Calculated properties

beta-InSe / full matrix elements in PBEsol, on HSE06's bands / mobility of holes computed using the full matrix elements 120 cm2/V·s
Ag2SiTe2Se (Cmc2_1, No. 36) / full matrix elements in PBEsol, on HSE06's bands / mobility of holes computed using the full matrix elements 75 cm2/V·s
tolovkite (IrSbS) (P213) / full matrix elements in PBEsol, on HSE06's bands / mobility of holes computed using the full matrix elements 210 cm2/V·s
ZnBe2Te3 (Cc, No. 9) / full matrix elements in PBEsol, on HSE06's bands / mobility of holes computed using the full matrix elements 260 cm2/V·s
PtSnS (P2_13, No. 198) / full matrix elements in PBEsol, on HSE06's bands / mobility of holes computed using the full matrix elements 320 cm2/V·s
MgAl2Te4 (I-4, No. 82) / full matrix elements in PBEsol, on HSE06's bands / mobility of holes computed using the full matrix elements 49 cm2/V·s
MoSe2 (R3m, No. 160) / full matrix elements in PBEsol, on HSE06's bands / mobility of holes computed using the full matrix elements 230 cm2/V·s
chalcopyrite ZnSnP2 (I-42d) / full matrix elements in PBEsol, on HSE06's bands / mobility of holes computed using the full matrix elements 260 cm2/V·s
AgAl3As2Se2 (P-4m2) / full matrix elements in PBEsol, on HSE06's bands / mobility of holes computed using the full matrix elements 59 cm2/V·s
ilmenite-type MgTiO3 / full matrix elements in PBEsol, on HSE06's bands / mobility of holes computed using the full matrix elements 3 cm2/V·s
LuAgTe2 (P3m1, No. 156), carriers: holes / full matrix elements in PBEsol, on HSE06's bands / mobility of holes computed using the full matrix elements 180 cm2/V·s
AgScO2 (P6_3/mmc, No. 194) / full matrix elements in PBEsol, on HSE06's bands / mobility of holes computed using the full matrix elements 8 cm2/V·s
corundum-type In2O3 / full matrix elements in PBEsol, on HSE06's bands / mobility of holes computed using the full matrix elements 3.5 cm2/V·s
ilmenite NaNbO3 / full matrix elements in PBEsol, on HSE06's bands / mobility of holes computed using the full matrix elements 2 cm2/V·s
SrSn3S4 (Pm, No. 6) / full matrix elements in PBEsol, on HSE06's bands / mobility of holes computed using the full matrix elements 79 cm2/V·s